According to ωB97X-D3(BJ), gaseous SiClI3⁻ (doublet, anion of: chlorotriiodosilane) has a zero-point energy of 0.105 eV, a lowest harmonic wavenumber of 37 cm-1 and a highest harmonic wavenumber of 488 cm-1.

At the ωB97X-D3(BJ) level, gaseous PH2I⁺ (doublet, cation of: iodophosphine) shows a zero-point energy of 0.483 eV.

According to ωB97X-D3(BJ), gaseous NbI⁺ (quartet, cation of: niobium monoiodide) has a zero-point energy of 0.018 eV and a harmonic wavenumber of 292 cm-1.

At the ωB97X-D3(BJ) level, gaseous AlMe(tBu)⁻ (singlet, anion of: (tert-butyl)(methyl)aluminium) shows a zero-point energy of 4.193 eV.

According to ωB97X-D3(BJ), gaseous SiF2(OtBu)⁺ (singlet, cation of: (tert-butoxo)difluorosilicon) has a zero-point energy of 3.640 eV.

At the ωB97X-D3(BJ) level, gaseous RhI3 (name: rhodium triiodide) (remark: a ground state's spin is unsure) shows a zero-point energy of 0.061 eV.

At the ωB97X-D3(BJ) level, gaseous EtNH2⁺ (doublet, cation of: ethylamine) shows a zero-point energy of 2.460 eV.

According to ωB97X-D3(BJ), gaseous Zr(MeCp)(OMe) (name: methoxo(methylcyclopentadienyl)zirconium) has a zero-point energy of 4.166 eV.

According to ωB97X-D3(BJ), gaseous NiPr (name: isopropylnitrene) has a zero-point energy of 2.593 eV.

According to ωB97X-D3(BJ), gaseous SiF(OH)2⁺ (singlet, cation of: fluorodihydroxosilicon) has a zero-point energy of 0.875 eV, a lowest harmonic wavenumber of 299 cm-1 and a highest harmonic wavenumber of 3837 cm-1.

At the ωB97X-D3(BJ) level, gaseous BaCl⁺ (singlet, cation of: barium monochloride) shows a zero-point energy of 0.022 eV and a harmonic wavenumber of 361 cm-1.

According to ωB97X-D3(BJ), gaseous CF3SO3H⁻ (doublet, in loosely held pieces, anion of: trifluoromethanesulfonic acid) has a zero-point energy of 0.976 eV.

At the ωB97X-D3(BJ) level, gaseous InMe2(NC4H8)⁻ (doublet, anion of: dimethyl(pyrrolidino)indium) shows a zero-point energy of 5.092 eV.

At the ωB97X-D3(BJ) level, gaseous ZnCl(OH)⁺ (doublet, cation of: chloro(hydroxo)zinc) shows a zero-point energy of 0.326 eV.

According to ωB97X-D3(BJ), gaseous GaMe2(OSiMe3)⁺ (doublet, cation of: dimethyl(trimethylsiloxo)gallium) has a zero-point energy of 5.045 eV.

At the ωB97X-D3(BJ) level, gaseous InF2(NH2)⁺ (doublet, cation of: amidodifluoroindium) shows a zero-point energy of 0.748 eV, a lowest harmonic wavenumber of 88 cm-1 and a highest harmonic wavenumber of 3532 cm-1.

At the ωB97X-D3(BJ) level, gaseous InMe(OAc) (name: (acetato)(methyl)indium) shows a zero-point energy of 2.353 eV.

According to ωB97X-D3(BJ), gaseous InCl(AsH3)⁻ (doublet, anion of: (arsine)chloroindium) has a zero-point energy of 0.660 eV, a lowest harmonic wavenumber of 72 cm-1 and a highest harmonic wavenumber of 2277 cm-1.

At the ωB97X-D3(BJ) level, gaseous NbF5(CO)⁺ (doublet, rearranged, cation of: carbonylpentafluoroniobium) shows a zero-point energy of 0.508 eV, a lowest harmonic wavenumber of 22 cm-1 and a highest harmonic wavenumber of 2082 cm-1.

At the ωB97X-D3(BJ) level, gaseous ZnMe2(NCMe)⁻ (doublet, anion of: (acetonitrile)dimethylzinc) (remark: the ion is at best metastable) shows a zero-point energy of 3.089 eV.

According to ωB97X-D3(BJ), gaseous c-C4F8O (name: octafluorotetrahydrofuran) has a zero-point energy of 1.468 eV.

According to ωB97X-D3(BJ), gaseous AuCl (name: gold monochloride) has a zero-point energy of 0.023 eV and a harmonic wavenumber of 372 cm-1.

At the ωB97X-D3(BJ) level, gaseous TaCl(NH2)⁻ (triplet, anion of: amidochlorotantalum) (remark: a ground state's spin is unsure) shows a zero-point energy of 0.641 eV, a lowest harmonic wavenumber of 41 cm-1 and a highest harmonic wavenumber of 3671 cm-1.

According to ωB97X-D3(BJ), gaseous AlMe(SMe)⁻ (singlet, anion of: (methanethiolato)(methyl)aluminium) has a zero-point energy of 1.995 eV.